First-principles data

Task: estimate the HSE06 result for rhombohedral InSbSe$_2$ (R-3m) (remark: doubtful: it includes the strain energy of another functional's geometry).
Answer: E$_{form}$ -0.27 eV per atom

Q: What does r2SCAN give for rhombohedral In$_2$Sc$_2$YN$_5$ (R3m)?
A: The E$_{form}$ is -1.24 eV per atom.

In the lab, Cr2N (hcp) shows a formation enthalpy of -26.3 kcal/mol (298 K).
Q: What does LDA give for tetragonal chromium heminitride (I4$_1$/amd)?
A: The E$_{form}$ is -0.60 eV per atom.

Q: What does PET-OMat-S (machine-learned potential) give for trigonal V$_5$Ta (P-3m1)?
A: The E$_{form}$ is 0.04 eV per atom.

Q: What does PBEsol give for triclinic ZrLi$_2$Rb$_2$S$_4$ (P1)?
A: The E$_{form}$ is -1.29 eV per atom.

Q: What does r2SCAN give for Ag2ZnSnSeTe3 (Cm)?
A: The E$_{form}$ is -0.29 eV per atom.

Task: estimate the SevenNet-l3i5+D3(BJ) (machine-learned potential) result for trigonal Y$_2$CI$_2$ (P-3m1).
Answer: E$_{form}$ -1.22 eV per atom

Task: estimate the LDA result for monoclinic CuYSe$_2$ (C2/m) (remark: doubtful: it includes the strain energy of another functional's geometry).
Answer: E$_{form}$ -1.22 eV per atom

Q: What does rVV10 give for triclinic silver(II) hexafluoroantimonate (P-1)?
A: The E$_{form}$ is -2.06 eV per atom.

Q: What does r2SCAN+D4 give for tetragonal BaSe$_2$Te (P-42$_1$m) (remark: doubtful: it includes the strain energy of another functional's geometry)?
A: The E$_{form}$ is -1.26 eV per atom.

Task: estimate the HSE06+D3(BJ) result for monoclinic C$_{10}$H$_4$P$_2$S$_2$ (P2$_1$/c) (remark: doubtful: it includes the strain energy of another functional's geometry).
Answer: E$_{form}$ 0.35 eV per atom

Task: estimate the MACE-MPA-0 (machine-learned potential) result for orthorhombic IrHfSi (Pnma).
Answer: E$_{form}$ -1.11 eV per atom

Q: What does r2SCAN give for Mn3Co3Al5Ge (Cmm2)?
A: The E$_{form}$ is -0.38 eV per atom.

Q: What does PET-OMat-S (machine-learned potential) give for CaNi2Pd2Ga6 (Amm2)?
A: The E$_{form}$ is -0.50 eV per atom.

Task: estimate the HSE06 result for BaPtHgGa2 (I-4m2) (remark: doubtful: it includes the strain energy of another functional's geometry).
Answer: E$_{form}$ -0.56 eV per atom

Task: estimate the LDA result for hexagonal Sn$_2$InLa$_6$ (P-62m) (remark: doubtful: it includes the strain energy of another functional's geometry).
Answer: E$_{form}$ -0.52 eV per atom

Task: estimate the RPA@r2SCAN result for orthorhombic PN$_2$F$_5$ (Immm).
Answer: E$_{form}$ -1.89 eV per atom

Q: What does PBEsol give for monoclinic ZnNiLu$_2$O$_6$ (C2/m)?
A: The E$_{form}$ is -2.27 eV per atom.

Q: What does SevenNet-l3i5 (machine-learned potential) give for Ag3CuIn2 (Amm2)?
A: The E$_{form}$ is -0.01 eV per atom.

Task: estimate the r2SCAN result for orthorhombic GaCrMgO$_4$ (Imma) (remark: not the ground state).
Answer: E$_{form}$ -2.54 eV per atom

Q: What does r2SCAN give for tetragonal Al$_5$Ni$_2$Zr (I4/mmm)?
A: The E$_{form}$ is -0.64 eV per atom.

Q: What does PBEsol give for rhombohedral ordered In$_{0.25}$Ga$_{0.75}$Sb$_{0.75}$As$_{0.25}$ (R3m)?
A: The E$_{form}$ is -0.14 eV per atom.

Task: estimate the PBEsol result for CaMg2P2 (I4/mmm).
Answer: E$_{form}$ -0.75 eV per atom

Task: estimate the PET-MAD-S 1.6 (machine-learned potential) result for Ta4Ti3 (P6/mmm).
Answer: E$_{form}$ 0.12 eV per atom